First-principles data

HfZrO$_{4}$ (space group P$\bar{1}$, no. 2), Y at the Zr position, an ordered alloy
functional: r2SCAN
distance from the Y atom to its nearest neighbour, O (charge 0): 2.17 Å
displacement of the Y atom from the lattice site (charge 0): 0.12 Å

metathesis reaction MoCl$_{5}$ + SiH$_{2}$I$_{2}$ → MoCl$_{4}$I + SiH$_{2}$ClI in the gas phase
functional: transition-state theory with Eckart tunneling on PBE0-D3(BJ)//ωB97X-D3(BJ)
remark: not checked against measurements
log10 of the rate constant in cm³ molecule⁻¹ s⁻¹ (100 °C, high-pressure limit): -23.2
log10 of the rate constant in cm³ molecule⁻¹ s⁻¹ (200 °C, high-pressure limit): -21.7
log10 of the rate constant in cm³ molecule⁻¹ s⁻¹ (300 °C, high-pressure limit): -20.6
log10 of the rate constant in cm³ molecule⁻¹ s⁻¹ (400 °C, high-pressure limit): -19.9

atomic F adsorbed on α-cristobalite SiO2(101) with 4.9 single silanols per nm², coverage 0.61 per nm², reacted: HF (with H from the surface, unbound)
functional: rev-vdW-DF2//r²SCAN+rVV10
remark: the same calculation in r2SCAN+rVV10 missed its lab check; other products may be lower
reactive adsorption energy from the gas (negative if exothermic): -1.36 eV

gas-phase reaction Co(acac)3 + H2O → Co(OH)(acac)2 + Hacac, acac: acetylacetonato
functional: PBE0-D3(BJ)
remark: not checked against measurements; a ground state's spin is unsure
reaction enthalpy at 298 K: 99.0 kJ/mol
reaction entropy at 298 K and 1 bar: 94 J/(mol K)